Relaxed structures from a DFT study of interstitial H near the interface of HfO2 on GaN(0001)

They can include metastable forms and reference structures, such as a clean host or a free molecule. Learned potentials proposed many of the starting structures, and made any amorphous part.

A periodic cell (Ga75H5Hf36N75O73, charge -1), relaxed in r2SCAN:
264
Lattice="11.4785 0 0 -0.4415 11.47 0 0.3635 -0.1144 23.3649" pbc="T T T"
N 6.714 0.413 0.072
N 8.946 2.596 0.072
N 5.775 3.366 0.073
N 2.564 3.966 0.101
N 10.977 4.718 0.139
N 4.891 6.369 0.104
N 1.83 7.018 0.118
N 10.243 7.868 0.092
N 0.992 10.245 0.1
N 0.565 1.581 0.174
N 6.992 8.629 0.198
N 4.16 9.339 0.202
N 8.006 5.63 0.262
N 9.324 10.92 0.314
N 3.668 0.968 0.361
Ga 4.368 4.559 0.709
Ga 0.552 8.422 0.689
Ga 8.808 9.072 0.711
Ga 8.479 0.839 0.772
Ga 10.731 2.905 0.808
Ga 7.543 3.781 0.771
Ga 1.26 5.255 0.785
Ga 9.833 6.101 0.815
Ga 5.834 10.07 0.832
Ga 2.794 10.587 0.756
Ga 5.391 1.618 0.865
Ga 2.243 2.193 0.884
Ga 6.624 6.853 0.932
Ga 3.552 7.596 0.869
Ga -0.341 11.378 0.975
N 8.466 0.757 2.741
N 7.572 3.81 2.744
N 4.441 4.568 2.709
N 1.356 5.312 2.748
N 0.511 8.387 2.693
N 8.878 9.131 2.713
N 2.726 10.662 2.749
N 5.377 1.536 2.798
N 2.266 2.251 2.82
N 10.675 2.997 2.779
N 9.774 6.096 2.769
N 6.662 6.851 2.837
N 3.576 7.614 2.8
N 5.824 9.971 2.788
N -0.378 11.408 2.872
Ga 6.71 0.268 3.423
Ga 3.606 0.974 3.402
Ga 8.899 2.53 3.402
Ga 5.793 3.332 3.391
Ga 2.694 4.054 3.394
Ga 11.082 4.797 3.402
Ga 8.017 5.583 3.422
Ga 4.885 6.327 3.419
Ga 1.795 7.1 3.389
Ga 10.222 7.89 3.372
Ga 7.128 8.66 3.404
Ga 4.054 9.413 3.394
Ga 0.979 10.133 3.417
Ga 9.306 10.907 3.404
Ga 0.503 1.742 3.455
N 5.802 3.31 5.346
N 1.813 7.109 5.349
N 10.214 7.883 5.341
N 4.046 9.404 5.35
N 6.701 0.237 5.364
N 3.6 0.989 5.354
N 0.499 1.756 5.393
N 8.894 2.524 5.364
N 2.704 4.061 5.35
N 11.089 4.813 5.362
N 8.011 5.589 5.371
N 4.911 6.348 5.364
N 7.131 8.644 5.361
N 0.953 10.155 5.369
N 9.323 10.922 5.358
Ga 8.462 0.735 6.011
Ga 5.37 1.511 5.969
Ga 2.275 2.271 5.987
Ga 10.657 3.036 6.023
Ga 7.572 3.804 5.998
Ga 4.467 4.57 5.995
Ga 1.375 5.327 6.001
Ga 9.779 6.103 6.005
Ga 6.678 6.865 6.007
Ga 3.584 7.626 5.988
Ga 0.492 8.377 6.011
Ga 8.893 9.145 6.02
Ga 5.808 9.918 5.996
Ga 2.72 10.672 5.993
Ga 11.094 11.432 5.994
N 11.536 -0.021 7.944
N 5.381 1.499 7.907
N 2.277 2.279 7.931
N 7.58 3.8 7.949
N 4.475 4.573 7.936
N 3.589 7.629 7.94
N 5.805 9.913 7.942
N 2.715 10.679 7.937
N 8.466 0.72 7.961
N 10.665 3.035 7.985
N 1.374 5.333 7.956
N 9.775 6.102 7.962
N 6.678 6.872 7.966
N 0.484 8.38 7.962
N 8.895 9.152 7.976
Ga 3.614 1.005 8.539
Ga 5.796 3.282 8.543
Ga 6.689 0.219 8.582
Ga 0.529 1.747 8.594
Ga 8.89 2.503 8.58
Ga 2.71 4.065 8.583
Ga 11.091 4.837 8.629
Ga 8.01 5.597 8.598
Ga 4.905 6.355 8.598
Ga 1.827 7.119 8.592
Ga 7.127 8.662 8.632
Ga 4.043 9.41 8.588
Ga 0.938 10.175 8.569
Ga 9.355 10.925 8.641
Ga 10.199 7.874 8.654
N 6.696 0.212 10.525
N 3.636 1.018 10.46
N 8.883 2.477 10.549
N 5.796 3.272 10.467
N 2.718 4.08 10.519
N 7.997 5.594 10.545
N 1.834 7.141 10.534
N 4.036 9.43 10.54
N 0.932 10.188 10.497
N 0.561 1.753 10.565
N 11.075 4.821 10.599
N 4.889 6.36 10.56
N 10.186 7.877 10.61
N 7.118 8.684 10.583
N 9.377 10.934 10.606
Ga 7.544 3.791 11.046
Ga 2.361 2.29 11.125
Ga 10.668 3.016 11.064
Ga 6.678 6.895 11.14
Ga 0.482 8.416 11.145
Ga 2.699 10.72 11.078
Ga 8.439 0.669 11.165
Ga 5.39 1.504 11.159
Ga 4.495 4.546 11.155
Ga 1.383 5.364 11.243
Ga 3.573 7.664 11.177
Ga 11.586 -0.03 11.262
Ga 8.883 9.155 11.343
Ga 5.771 9.949 11.259
Ga 9.75 6.113 11.356
H 0.257 6.411 12.392
O 10.613 2.817 12.929
O 7.532 3.661 12.909
H 8.854 9.242 12.895
O 2.52 11.022 12.864
O 5.384 1.291 12.964
O 2.522 2.342 13.016
O 4.878 4.251 12.973
O 2.25 5.225 12.985
O 6.395 6.922 12.98
O 0.686 8.718 12.992
O 0.34 0.1 13.132
O 8.316 0.615 13.09
O 9.144 6.189 13.111
O 3.382 7.865 13.06
O 5.644 9.95 13.116
Hf 1.464 6.985 13.809
Hf 8.83 2.469 13.901
Hf 0.727 1.945 13.984
Hf 3.922 0.83 14.15
Hf 6.521 5.13 14.07
Hf 5.106 8.05 14.166
Hf 1.244 10.185 14.337
Hf 3.449 4.402 14.407
O 4.75 6.07 14.647
Hf 6.877 11.085 14.61
O 11.417 5.94 14.739
Hf 9.431 6.177 15.039
O 6.794 9.014 14.967
O 8.896 4.11 15.063
O 1.895 0.822 15.172
O 1.521 3.41 15.218
O 3.101 10.445 15.164
O 10.456 1.855 15.37
O 2.404 5.933 15.436
O 5.577 0.386 15.538
O 7.752 1.713 15.518
O 4.013 2.516 15.476
O 1.399 8.261 15.468
O 7.437 6.359 15.609
O 6.023 4.113 15.747
O 11.313 10.181 15.78
O 8.535 10.718 15.861
O 4.287 8.391 16.119
O 9.686 7.943 16.23
Hf 0.705 4.936 16.348
Hf 7.81 8.828 16.64
Hf 10.695 0.18 16.664
Hf 5.992 2.233 16.672
Hf 9.343 3.131 16.909
O 9.947 5.229 16.882
Hf 4.201 10.405 16.853
Hf 2.511 2.204 17.021
Hf 2.971 7.153 16.977
Hf -0.004 8.598 17.132
O 6.238 10.162 17.137
O 4.644 5.861 17.302
O 2.429 4.34 17.376
Hf 6.67 5.469 17.415
O 0.835 1.189 17.549
O 0.667 6.587 17.548
O 7.51 3.454 17.585
O 11.383 3.579 17.601
O 3.541 0.512 17.705
O 6.883 7.511 17.923
O 2.041 8.908 17.851
O 9.786 1.426 18.046
O 4.427 2.837 18.104
O 10.639 10.2 18.183
O 6.098 0.913 18.329
O 8.201 9.58 18.659
Hf 3.822 4.747 18.796
O 8.401 5.793 18.827
O 4.424 9.825 18.843
Hf 10.382 5.629 18.86
O 3.063 6.734 19.057
Hf 11.525 2.255 19.185
O 10.338 7.653 19.151
Hf 6.379 10.571 19.155
O 2.136 2.692 19.323
O 5.859 4.866 19.251
Hf 4.317 1.171 19.601
O 10.062 3.718 19.628
Hf 7.937 7.6 19.701
Hf 2.845 8.929 19.698
Hf 9.645 10.481 19.938
O 11.392 0.57 20.319
O 2.333 10.717 20.346
O 8.354 0.178 20.422
O 6.442 8.931 20.437
O 5.7 0.07 20.73
O 5.541 2.52 20.683
O 1.36 5.109 20.695
O 1.327 7.889 20.823
O 3.896 4.711 20.954
O 9.023 8.777 21.029
O 10.064 5.891 21.086
O 3.991 7.923 21.119
Hf 6.15 4.424 21.154
O 6.9 6.468 21.173
O 11.171 9.866 21.23
O 2.957 1.483 21.339
O 11.672 2.857 21.285
O 7.924 3.422 21.265
Hf 10.819 7.84 21.297
Hf 2.138 3.341 21.419
Hf 2.617 6.442 21.4
Hf 7.08 1.342 21.486
Hf 1.439 -0.055 21.608
Hf 9.982 3.92 21.661
Hf 5.78 8.023 22.041
H 8.27 5.752 22.635
H 3.985 0.956 22.707
H 9.787 10.806 22.667

A periodic cell (Ga75H5Hf36N75O73, net moment 1 μB), relaxed in r2SCAN:
264
Lattice="11.4785 0 0 -0.4415 11.47 0 0.3635 -0.1144 23.3649" pbc="T T T"
N 8.94 2.59 0.044
N 6.71 0.407 0.066
N 5.773 3.353 0.052
N 2.561 3.962 0.098
N 10.976 4.718 0.117
N 4.896 6.36 0.09
N 1.832 7.014 0.112
N 10.246 7.867 0.086
N 0.995 10.242 0.096
N 0.561 1.57 0.152
N 8.008 5.627 0.245
N 6.997 8.627 0.198
N 4.165 9.334 0.206
N 9.322 10.913 0.308
N 3.668 0.956 0.354
Ga 4.369 4.551 0.701
Ga 0.556 8.419 0.685
Ga 8.81 9.067 0.714
Ga 8.476 0.831 0.758
Ga 10.725 2.901 0.78
Ga 7.541 3.775 0.751
Ga 1.259 5.255 0.777
Ga 9.833 6.1 0.803
Ga 5.837 10.069 0.838
Ga 2.794 10.578 0.76
Ga 5.389 1.608 0.864
Ga 2.243 2.182 0.865
Ga 6.626 6.848 0.928
Ga 3.554 7.586 0.865
Ga -0.346 11.366 0.97
N 8.462 0.743 2.726
N 7.566 3.801 2.72
N 4.444 4.56 2.696
N 1.356 5.304 2.739
N 0.511 8.38 2.683
N 8.875 9.123 2.71
N 5.375 1.526 2.794
N 2.268 2.236 2.799
N 10.672 2.984 2.756
N 9.77 6.09 2.757
N 6.657 6.844 2.831
N 3.576 7.604 2.794
N 5.822 9.961 2.791
N 2.724 10.649 2.752
N -0.38 11.392 2.863
Ga 6.709 0.259 3.419
Ga 3.604 0.962 3.397
Ga 0.506 1.726 3.426
Ga 8.889 2.518 3.372
Ga 5.793 3.321 3.381
Ga 2.696 4.037 3.369
Ga 11.08 4.786 3.377
Ga 8.009 5.572 3.4
Ga 4.882 6.318 3.417
Ga 1.794 7.096 3.375
Ga 10.223 7.887 3.359
Ga 7.128 8.65 3.406
Ga 4.053 9.4 3.395
Ga 0.976 10.12 3.418
Ga 9.302 10.898 3.4
N 8.875 2.507 5.329
N 5.8 3.297 5.338
N 2.711 4.037 5.323
N 11.086 4.801 5.344
N 7.994 5.575 5.347
N 1.809 7.108 5.335
N 10.215 7.883 5.326
N 6.697 0.224 5.36
N 3.597 0.971 5.351
N 0.507 1.728 5.36
N 4.902 6.339 5.366
N 7.13 8.632 5.365
N 4.042 9.386 5.354
N 0.947 10.134 5.374
N 9.32 10.911 5.357
Ga 10.647 2.995 5.942
Ga 1.395 5.318 5.943
Ga 9.758 6.105 5.947
Ga 8.457 0.723 6.003
Ga 5.367 1.499 5.961
Ga 2.271 2.255 5.971
Ga 7.569 3.792 5.984
Ga 4.466 4.555 5.983
Ga 6.672 6.853 6.003
Ga 3.571 7.613 5.996
Ga 0.486 8.358 6.022
Ga 8.893 9.134 6.023
Ga 5.803 9.907 5.991
Ga 2.714 10.655 5.989
Ga 11.092 11.416 5.99
N 5.377 1.487 7.902
N 2.269 2.261 7.923
N 10.65 2.965 7.886
N 7.581 3.791 7.942
N 4.475 4.555 7.928
N 1.414 5.319 7.895
N 9.745 6.106 7.899
N 5.794 9.904 7.94
N 2.702 10.655 7.938
N 11.093 11.428 7.946
N 8.461 0.708 7.958
N 6.668 6.86 7.971
N 3.56 7.612 7.961
N 0.471 8.348 7.994
N 8.899 9.136 7.99
Ga 11.088 4.785 8.386
Ga 3.608 0.983 8.52
Ga 5.797 3.27 8.531
Ga 6.686 0.21 8.576
Ga 0.515 1.735 8.579
Ga 8.896 2.494 8.564
Ga 2.714 4.041 8.563
Ga 8.011 5.586 8.589
Ga 4.89 6.339 8.585
Ga 1.803 7.079 8.625
Ga 7.12 8.659 8.619
Ga 4.036 9.395 8.588
Ga 0.928 10.154 8.573
Ga 9.349 10.917 8.641
Ga 10.182 7.836 8.675
H 11.111 5.121 10.311
N 3.632 0.985 10.44
N 6.702 0.219 10.524
N 8.912 2.501 10.535
N 5.804 3.263 10.46
N 2.763 4.029 10.517
N 4.859 6.351 10.548
N 4.032 9.415 10.544
N 0.914 10.171 10.514
N 0.538 1.772 10.555
N 7.979 5.598 10.557
N 1.793 7.083 10.625
N 7.106 8.699 10.57
N 9.37 10.942 10.614
N 10.153 7.843 10.67
Ga 7.547 3.776 11.041
Ga 5.38 1.495 11.137
Ga 2.355 2.238 11.106
Ga 10.669 3.029 11.149
Ga 6.632 6.919 11.102
Ga 2.693 10.7 11.078
Ga 8.44 0.69 11.178
Ga 4.537 4.535 11.175
Ga 3.565 7.662 11.192
Ga 0.454 8.417 11.162
Ga 11.573 -0.025 11.28
Ga 8.855 9.181 11.348
Ga 5.768 9.962 11.263
N 11.12 4.932 11.351
Ga 1.586 5.273 11.354
Ga 9.574 6.177 11.54
O 5.336 1.333 12.939
O 7.567 3.668 12.903
O 6.353 6.993 12.935
H 8.827 9.244 12.902
O 2.524 10.956 12.87
O 2.481 2.241 12.976
O 10.575 2.666 12.971
O 4.941 4.349 12.992
O 0.618 8.585 13.036
O 8.289 0.63 13.106
O 2.325 5.288 13.076
O 3.39 7.914 13.079
O 5.652 9.992 13.125
O 0.347 0.052 13.152
O 8.871 6.184 13.255
Hf 1.606 7.027 13.919
Hf 0.745 1.938 14.002
Hf 8.809 2.466 13.956
Hf 6.707 5.252 14.028
Hf 3.904 0.825 14.126
Hf 5.125 8.136 14.182
Hf 1.231 10.18 14.355
Hf 3.738 4.483 14.588
O 11.454 5.956 14.634
Hf 6.901 11.093 14.649
O 4.885 6.182 14.7
O 6.833 9.017 14.966
O 8.867 4.139 15.089
Hf 9.495 6.214 15.139
O 1.877 0.788 15.185
O 1.55 3.39 15.216
O 3.096 10.454 15.175
O 10.438 1.884 15.429
O 5.574 0.402 15.512
O 4.02 2.5 15.489
O 2.487 5.953 15.486
O 1.483 8.271 15.513
O 7.749 1.7 15.561
O 5.929 4.143 15.624
O 7.493 6.393 15.679
O -0.141 10.157 15.834
O 8.565 10.71 15.875
O 4.301 8.434 16.154
Hf 0.753 4.918 16.313
O 9.708 7.952 16.285
Hf 10.704 0.184 16.677
Hf 5.973 2.252 16.653
Hf 7.807 8.82 16.667
Hf 9.354 3.144 16.947
O 10.029 5.222 16.869
Hf 4.219 10.454 16.854
Hf 2.496 2.204 17.029
Hf 2.981 7.206 17.032
O 6.267 10.194 17.116
Hf 0.009 8.615 17.24
O 4.615 5.839 17.289
O 2.445 4.328 17.362
Hf 6.636 5.503 17.417
O 7.471 3.514 17.526
O 0.711 6.58 17.516
O 0.84 1.175 17.574
O 11.44 3.574 17.59
O 3.532 0.526 17.713
O 2.015 8.927 17.918
O 6.824 7.534 17.952
O 9.788 1.442 18.066
O 4.442 2.86 18.095
O 10.627 10.233 18.22
O 6.073 0.911 18.296
O 8.199 9.576 18.669
Hf 3.808 4.74 18.812
O 8.459 5.867 18.765
O 4.438 9.828 18.83
Hf 10.448 5.666 18.861
O 3.089 6.75 19.079
O 10.484 7.696 19.126
Hf 11.532 2.265 19.187
Hf 6.379 10.588 19.155
O 2.169 2.693 19.318
O 5.854 4.908 19.261
Hf 4.305 1.201 19.603
O 10.056 3.74 19.585
Hf 7.907 7.607 19.717
Hf 2.869 8.975 19.742
Hf 9.634 10.505 19.96
O 11.389 0.592 20.34
O 8.342 0.196 20.42
O 2.354 10.762 20.362
O 6.438 8.957 20.456
O 1.38 5.127 20.635
O 5.696 0.095 20.718
O 5.544 2.542 20.665
O 1.351 7.921 20.845
O 3.897 4.712 20.969
O 10.083 5.914 21.046
O 9.037 8.761 21.002
O 3.999 7.936 21.134
O 7.922 3.449 21.249
Hf 6.139 4.442 21.168
O 6.907 6.479 21.173
O 11.163 9.888 21.246
O 11.667 2.894 21.264
Hf 10.844 7.862 21.298
O 2.953 1.514 21.353
Hf 2.138 3.361 21.425
Hf 2.627 6.455 21.391
Hf 7.071 1.362 21.492
Hf 1.436 -0.029 21.627
Hf 9.97 3.939 21.634
Hf 5.783 8.037 22.059
H 8.264 5.761 22.622
H 3.994 0.939 22.7
H 9.796 10.792 22.663

A periodic cell (Ga75H5Hf36N75O73, charge +1), relaxed in r2SCAN:
264
Lattice="11.4785 0 0 -0.4415 11.47 0 0.3635 -0.1144 23.3649" pbc="T T T"
N 6.712 0.411 0.072
N 8.936 2.594 0.056
N 5.77 3.367 0.064
N 2.555 3.971 0.11
N 10.972 4.723 0.128
N 4.891 6.366 0.101
N 1.831 7.019 0.131
N 10.25 7.867 0.09
N 0.992 10.246 0.107
N 0.562 1.58 0.157
N 6.998 8.627 0.203
N 4.163 9.337 0.21
N 8.009 5.629 0.257
N 9.323 10.918 0.317
N 3.66 0.967 0.357
Ga 4.362 4.557 0.713
Ga 0.555 8.423 0.699
Ga 8.814 9.069 0.716
Ga 8.477 0.837 0.771
Ga 10.72 2.907 0.79
Ga 7.54 3.779 0.766
Ga 1.253 5.26 0.794
Ga 9.832 6.103 0.818
Ga 5.836 10.072 0.838
Ga 2.793 10.584 0.76
Ga 5.385 1.615 0.861
Ga 2.238 2.193 0.885
Ga 6.627 6.848 0.937
Ga 3.551 7.594 0.879
Ga -0.344 11.377 0.977
N 8.46 0.749 2.739
N 7.565 3.803 2.739
N 4.432 4.561 2.712
N 0.506 8.379 2.703
N 8.875 9.123 2.716
N 5.369 1.528 2.793
N 2.258 2.244 2.822
N 10.669 2.991 2.77
N 1.346 5.306 2.759
N 9.768 6.09 2.774
N 6.653 6.843 2.841
N 3.566 7.606 2.81
N 5.818 9.962 2.793
N 2.72 10.653 2.755
N -0.383 11.402 2.874
Ga 6.704 0.261 3.415
Ga 3.599 0.964 3.397
Ga 0.493 1.735 3.449
Ga 8.892 2.522 3.391
Ga 5.786 3.322 3.381
Ga 2.684 4.046 3.394
Ga 11.074 4.788 3.402
Ga 8.008 5.574 3.415
Ga 4.876 6.32 3.418
Ga 1.786 7.091 3.397
Ga 10.217 7.884 3.374
Ga 7.124 8.653 3.402
Ga 4.048 9.403 3.395
Ga 0.972 10.124 3.419
Ga 9.3 10.899 3.4
N 5.791 3.293 5.34
N 10.205 7.872 5.349
N 6.691 0.223 5.359
N 3.588 0.97 5.353
N 0.487 1.74 5.394
N 8.886 2.509 5.358
N 2.69 4.048 5.362
N 11.076 4.802 5.375
N 7.992 5.577 5.369
N 4.893 6.338 5.369
N 1.797 7.091 5.371
N 7.122 8.632 5.362
N 4.033 9.385 5.358
N 0.938 10.134 5.378
N 9.315 10.907 5.358
Ga 8.452 0.718 5.997
Ga 5.36 1.493 5.954
Ga 2.264 2.249 5.973
Ga 10.645 3.018 6.009
Ga 7.561 3.786 5.978
Ga 4.463 4.555 5.979
Ga 1.362 5.31 6.008
Ga 9.757 6.095 5.989
Ga 6.659 6.857 5.994
Ga 3.566 7.61 5.994
Ga 0.477 8.361 6.021
Ga 8.882 9.133 6.017
Ga 5.797 9.905 5.983
Ga 2.706 10.654 5.985
Ga 11.082 11.415 5.99
N 5.37 1.472 7.898
N 2.267 2.248 7.928
N 7.57 3.776 7.936
N 4.474 4.551 7.928
N 5.788 9.896 7.934
N 2.693 10.648 7.937
N 11.083 11.427 7.949
N 8.457 0.697 7.952
N 10.653 3.018 7.984
N 1.355 5.3 8.007
N 9.736 6.093 7.955
N 6.642 6.862 7.961
N 3.553 7.605 7.968
N 0.464 8.349 7.998
N 8.882 9.134 7.984
Ga 3.607 0.969 8.518
Ga 5.791 3.25 8.516
Ga 2.723 4.018 8.541
Ga 6.683 0.198 8.567
Ga 0.516 1.726 8.58
Ga 8.878 2.475 8.558
Ga 11.038 4.822 8.575
Ga 7.963 5.579 8.559
Ga 4.877 6.331 8.588
Ga 1.798 7.092 8.609
Ga 7.109 8.651 8.615
Ga 4.032 9.395 8.573
Ga 0.921 10.154 8.573
Ga 9.342 10.908 8.639
Ga 10.169 7.853 8.66
N 3.638 0.961 10.438
N 5.836 3.199 10.446
N 6.704 0.188 10.515
N 8.892 2.444 10.527
N 2.864 3.949 10.493
N 7.87 5.572 10.511
N 4.04 9.431 10.532
N 0.914 10.152 10.516
N 0.556 1.742 10.555
N 10.806 4.817 10.583
N 4.818 6.324 10.572
N 1.806 7.106 10.628
N 10.152 7.836 10.645
N 7.099 8.673 10.57
N 9.37 10.915 10.611
H 0.159 5.273 10.948
Ga 7.562 3.738 11.023
Ga 5.386 1.448 11.142
Ga 2.363 2.194 11.122
Ga 10.649 2.957 11.083
Ga 6.602 6.906 11.115
Ga 2.687 10.692 11.084
Ga 8.433 0.653 11.173
Ga 4.656 4.466 11.194
Ga 3.606 7.724 11.212
Ga 0.427 8.422 11.181
Ga 11.569 -0.045 11.282
Ga 2.1 5.383 11.316
Ga 9.502 6.138 11.345
Ga 5.78 9.949 11.264
Ga 8.849 9.157 11.352
O 5.357 1.293 12.945
O 10.621 2.821 12.936
O 7.559 3.652 12.877
H 8.829 9.224 12.905
O 2.523 10.948 12.875
O 2.504 2.227 12.976
O 4.922 4.31 13.027
O 6.403 6.946 12.953
O 0.621 8.596 13.039
O 0.332 0.082 13.146
O 8.322 0.633 13.097
O 2.303 5.279 13.093
O 9.044 6.15 13.136
O 3.415 7.9 13.086
O 5.668 9.963 13.12
Hf 8.838 2.478 13.924
Hf 1.609 7.054 13.941
Hf 0.754 1.969 13.988
Hf 6.706 5.194 14.05
Hf 3.911 0.817 14.135
Hf 5.166 8.115 14.202
Hf 1.223 10.203 14.369
O 0.005 5.955 14.621
Hf 6.915 11.102 14.643
Hf 3.775 4.467 14.686
O 4.905 6.171 14.706
O 8.809 4.16 15.046
O 6.855 9.021 14.97
Hf 9.502 6.225 15.068
O 1.859 0.799 15.178
O 1.576 3.402 15.202
O 3.082 10.473 15.196
O 10.446 1.92 15.39
O 5.591 0.383 15.52
O 7.754 1.718 15.526
O 4.031 2.464 15.515
O 2.505 5.969 15.483
O 1.478 8.29 15.517
O 5.883 4.128 15.635
O 7.505 6.377 15.643
O 11.325 10.165 15.831
O 8.566 10.734 15.875
O 4.303 8.43 16.144
O 9.72 7.952 16.249
Hf 0.764 4.922 16.301
Hf 10.713 0.203 16.672
Hf 5.986 2.223 16.678
Hf 7.833 8.832 16.675
O 10.035 5.235 16.809
Hf 9.351 3.165 16.913
Hf 4.226 10.44 16.867
Hf 2.511 2.192 17.053
Hf 2.983 7.202 17.053
O 6.273 10.175 17.129
Hf 0.008 8.615 17.239
O 2.489 4.319 17.317
O 4.623 5.844 17.295
Hf 6.646 5.514 17.422
O 7.473 3.515 17.504
O 0.733 6.579 17.5
O 0.833 1.202 17.57
O 11.428 3.62 17.609
O 3.534 0.511 17.739
O 6.848 7.531 17.942
O 2.021 8.924 17.925
O 9.782 1.476 18.033
O 4.444 2.835 18.119
O 10.625 10.247 18.205
O 6.093 0.896 18.299
O 8.463 5.855 18.737
O 8.215 9.566 18.674
Hf 3.819 4.724 18.818
Hf 10.446 5.654 18.832
O 4.445 9.822 18.841
O 3.083 6.727 19.087
O 10.504 7.69 19.103
Hf 11.519 2.285 19.194
Hf 6.395 10.567 19.164
O 2.127 2.761 19.318
O 5.86 4.892 19.258
Hf 4.326 1.165 19.633
O 10.051 3.753 19.597
Hf 7.922 7.589 19.729
Hf 2.87 8.967 19.756
Hf 9.651 10.497 19.963
O 11.406 0.588 20.323
O 8.364 0.187 20.421
O 2.381 10.758 20.387
O 6.454 8.935 20.456
O 5.722 0.075 20.728
O 5.56 2.521 20.679
O 1.351 5.146 20.71
O 1.368 7.922 20.86
O 3.893 4.7 20.968
O 10.056 5.929 21.026
O 9.055 8.748 20.998
O 4.011 7.93 21.132
Hf 6.141 4.426 21.176
O 6.909 6.463 21.176
O 11.177 9.882 21.242
O 2.951 1.524 21.328
O 11.646 2.885 21.274
O 7.926 3.443 21.257
Hf 10.859 7.847 21.302
Hf 2.117 3.366 21.439
Hf 2.639 6.449 21.419
Hf 7.098 1.353 21.498
Hf 1.44 -0.031 21.629
Hf 9.968 3.956 21.644
Hf 5.788 8.028 22.068
H 8.261 5.763 22.634
H 3.981 0.957 22.704
H 9.793 10.803 22.671
